Simulation summary

According to optB86b-vdW, ScZrZn2 (space group P4/mmm) has a near-Fermi-level density of states (DOS, window half-width ≈ 0.2 eV) of 0.933 states/eV per atom and an average v_F of 2.269 10⁵ m/s.

At the GGA-PBEsol level, BaCa2MgO (space group P4/mmm) shows a near-Fermi-level density of states (DOS, window half-width ≈ 0.2 eV) of 0.521 states/eV per atom, a shear modulus (VRH average) of 22.38 GPa, a Hill Young's modulus E_H of 55.74 GPa, an elastic stiffness constant C11 of 58.60 GPa, an elastic stiffness constant C12 of 37.53 GPa and an elastic stiffness constant C13 of 18.14 GPa.

According to MVS, ordered Zr0.5Ti0.5RuN2 (space group Pmmm) has a near-Fermi-level density of states (DOS, window half-width ≈ 0.2 eV) of 0.560 states/eV per atom, a spin polarisation near the Fermi level of -52.20 % and a largest atomic spin magnetic moment of 0.604 Bohr magnetons.

According to AM05, NbRu5 (space group P-62m) has a near-Fermi-level density of states (DOS, window half-width ≈ 0.2 eV) of 0.990 states/eV per atom.

At the r2SCAN+SOC level, TiCuRhGa (space group I-4m2) (using the TiIrRhGa cell parameters) shows a near-Fermi-level density of states (DOS, window half-width ≈ 0.2 eV) of 0.885 states/eV per atom and an average v_F of 1.960 10⁵ m/s.

According to N12, AgCdSeF (space group P4/nmm) has a near-Fermi-level density of states (DOS, window half-width ≈ 0.2 eV) of 0.129 states/eV per atom, an elastic stiffness constant C11 of 102.3 GPa, an elastic stiffness constant C12 of 77.42 GPa, an elastic stiffness constant C13 of 48.02 GPa, an elastic stiffness constant C33 of 80.82 GPa and an elastic stiffness constant C44 of -9.13 GPa.

At the GGA-PBEsol level, Ba2ZnIn3 (space group Cm) (using the Ba2MgIn3 cell parameters) shows a near-Fermi-level density of states (DOS, window half-width ≈ 0.2 eV) of 0.543 states/eV per atom, a directionally averaged bare plasma frequency of 2.674 eV and an orientation-averaged ρλ product of 30.64 10⁻¹⁶ Ω m².

According to r²SCAN, ordered Ti0.5Hf0.5Ga3 (space group P4/mmm) (remark: doubtful) has a near-Fermi-level density of states (DOS, window half-width ≈ 0.2 eV) of 0.498 states/eV per atom.

According to OFR2, Co2Pt2IrAl (space group P4mm) (on the lattice of Co2Pt2NiAl) has a near-Fermi-level density of states (DOS, window half-width ≈ 0.2 eV) of 0.924 states/eV per atom, a spin polarisation near the Fermi level of -33.69 % and a largest atomic spin magnetic moment of 1.831 Bohr magnetons.

According to r²SCAN, ScCu2Ga4 (space group R-3m) (on the lattice of ScIr2Ga4) has a near-Fermi-level density of states (DOS, window half-width ≈ 0.2 eV) of 0.312 states/eV per atom.

According to WC, La2AgAu (space group R-3m) has a near-Fermi-level density of states (DOS, window half-width ≈ 0.2 eV) of 1.163 states/eV per atom and an average v_F of 2.913 10⁵ m/s.

According to HSE, LaAlSn2 (space group P-3m1) (using the LaAlGe2 cell parameters) has a near-Fermi-level density of states (DOS, window half-width ≈ 0.2 eV) of 0.369 states/eV per atom.

According to r²SCAN, ErFe2Si2 (space group I4/mmm) (-1% biaxial strain in the (001) plane) (remark: doubtful: it relaxed to a cell whose proportions differ from the given one's by over 8%) has a near-Fermi-level density of states (DOS, window half-width ≈ 0.2 eV) of 1.289 states/eV per atom, a spin polarisation near the Fermi level of -70.14 %, a largest atomic spin magnetic moment of 2.687 Bohr magnetons, an E_strained − E_unstrained of 40.87 meV per atom and an average in-plane stress (tensile positive) of -1.153 GPa.

According to LDA, In2GaBBi2Sb2 (space group Pmm2) has a near-Fermi-level density of states (DOS, window half-width ≈ 0.2 eV) of 0.099 states/eV per atom.

At the AM05 level, ScPdGe (space group P-62m) shows a near-Fermi-level density of states (DOS, window half-width ≈ 0.2 eV) of 0.567 states/eV per atom.

At the r2SCAN+D3(BJ) level, In3AlNSb3 (space group Amm2) (+4.5% shear, axes [010] and [001]) shows a near-Fermi-level density of states (DOS, window half-width ≈ 0.2 eV) of 0.204 states/eV per atom, an E_strained − E_unstrained of 4.393 meV per atom and a stress in shear of 1.168 GPa.

At the LDA (VWN) level, HfIn2Al (space group I-4m2) shows a near-Fermi-level density of states (DOS, window half-width ≈ 0.2 eV) of 0.338 states/eV per atom and an average v_F of 6.637 10⁵ m/s.

At the optB88-vdW level, HfV3Ru4 (space group P4/mmm) shows a near-Fermi-level density of states (DOS, window half-width ≈ 0.2 eV) of 1.163 states/eV per atom, a spin polarisation near the Fermi level of 42.54 % and a largest atomic spin magnetic moment of 1.117 Bohr magnetons.

At the HSE level, SnTiGe2Te2 (space group P4mm) shows a near-Fermi-level density of states (DOS, window half-width ≈ 0.2 eV) of 0.312 states/eV per atom.

At the HSE level, HfRu2B2 (space group I4/mmm) shows a near-Fermi-level density of states (DOS, window half-width ≈ 0.2 eV) of 0.356 states/eV per atom.

At the HSE level, LaTi2Si4 (space group I4/mmm) shows a near-Fermi-level density of states (DOS, window half-width ≈ 0.2 eV) of 0.305 states/eV per atom.

According to WC, L12 NbZn3 (space group Pm-3m) has a near-Fermi-level density of states (DOS, window half-width ≈ 0.2 eV) of 0.350 states/eV per atom and an average v_F of 5.425 10⁵ m/s.

At the LDA level, ScAgZn2 (space group Fm-3m) shows a near-Fermi-level density of states (DOS, window half-width ≈ 0.2 eV) of 0.348 states/eV per atom and an average v_F of 6.021 10⁵ m/s.

At the r2SCAN-L level, SiTe (space group P63/mmc) shows a near-Fermi-level density of states (DOS, window half-width ≈ 0.2 eV) of 0.322 states/eV per atom and an average v_F of 6.769 10⁵ m/s.